DFT results

Compound, System, Theory, Remark, O K-edge XAS onset shift vs. the same atom in the defect-free structure [eV], Centre-of-gravity shift of the O K-edge absorption spectrum with respect to the same atom in the defect-free cell [eV]
amorphous In-Ga-Zn oxide (In:Ga:Zn = 4:2:3), "O atom (of a hydroxyl; neighbours Zn at 2.03 Å (which has 4 O), Zn at 2.05 Å (5 O), In at 2.26 Å (5 O); H at 0.979 Å; 0.98 Å from the defect) at interstitial H (charge +1; as a hydroxyl; nearest metals Zn at 2.3 Å, Zn at 2.4 Å, Zn at 2.4 Å, In at 2.5 Å and Ga at 3.0 Å)", LAK with a full core hole on r²SCAN geometries, such values missed their lab check; a learned potential made the glass, 2.30, 0.79